Computed values

Task: estimate the r²SCAN result for Ca on Al's site next to a vacancy of N in wurtzite AlN (P63mc) (charge 0, atom: Al with 3 N at 1.85 to 1.90 Å, 1.9 Å from the defect) (remark: the vacancy's electrons may be shared out unevenly).
Answer: net Bader charge on Al in the ground state 1.79 e and Bader charge difference Δq of Al (defective minus pristine crystal) -0.61 e